DFT results

Q: What does PBE give for Ti2WRu3 [Cmmm] (-1% uniaxial strain along [100])?
A: The electronic density of states near the Fermi level (within about 0.2 eV) is 1.014 states/eV per atom, the E_strain is 1.161 meV/atom and the applied uniaxial stress (σ > 0 for tension) is -2.137 GPa.

Task: estimate the PBE+D3(BJ) result for VSSe [#156] (+0.8% (0001) biaxial strain) (remark: doubtful).
Answer: electronic density of states near the Fermi level (within about 0.2 eV) 0.628 states/eV per atom and maximum atom-resolved spin moment 0.533 μB

Q: What does PBE give for SrNbO3 [#74]?
A: The electronic density of states near the Fermi level (within about 0.2 eV) is 0.258 states/eV per atom.

Task: estimate the PBEsol result for CaCuS2 [#123] (remark: doubtful).
Answer: electronic density of states near the Fermi level (within about 0.2 eV) 0.253 states/eV per atom and mean carrier speed at the Fermi energy 7.131 10⁵ m/s

Q: What does r2SCAN give for AlSn [#187] (ε = -4.5% along [0001], all other strain components zero)?
A: The electronic density of states near the Fermi level (within about 0.2 eV) is 0.336 states/eV per atom and the applied uniaxial stress (σ > 0 for tension) is -7.987 GPa.

Task: estimate the PBEsol result for LaRhGe3 [#107].
Answer: electronic density of states near the Fermi level (within about 0.2 eV) 0.315 states/eV per atom, direction-averaged ωp 3.919 eV, in-plane Drude plasma frequency 3.910 eV, free-carrier plasma energy in the c direction 3.938 eV, (ρλ)_avg over directions 19.69 10⁻¹⁶ Ω m² and basal-plane resistivity scaling figure of merit (ρ0λ) 20.17 10⁻¹⁶ Ω m²

Q: What does PBEsol give for a sheet of Re3S5Se?
A: The electronic density of states near the Fermi level (within about 0.2 eV) is 0.328 states/eV per atom.

Task: estimate the LDA result for Ni2GeSi [Pmc21] (+2.25% shear strain between [001] and [010]).
Answer: electronic density of states near the Fermi level (within about 0.2 eV) 0.270 states/eV per atom, E_strain 2.681 meV/atom and τ_shear 3.094 GPa

Task: estimate the r2SCAN result for ordered Zr0.5Ti0.5N [#187] (+1.5% (0001) biaxial strain, out-of-plane dimension fixed).
Answer: electronic density of states near the Fermi level (within about 0.2 eV) 0.277 states/eV per atom, mean carrier speed at the Fermi energy 4.046 10⁵ m/s, E_strain 9.379 meV/atom and mean in-plane stress (negative in compression) 9.473 GPa

Task: estimate the PBEsol result for TiMoSe3Te [P3m1].
Answer: electronic density of states near the Fermi level (within about 0.2 eV) 0.301 states/eV per atom

Q: What does MS2 give for CeLaRu4 [#216] (at a pressure of 16 GPa) (remark: doubtful)?
A: The electronic density of states near the Fermi level (within about 0.2 eV) is 0.805 states/eV per atom.

Q: What does vdW-DF-cx give for HfPtTe4 [#10]?
A: The electronic density of states near the Fermi level (within about 0.2 eV) is 0.376 states/eV per atom.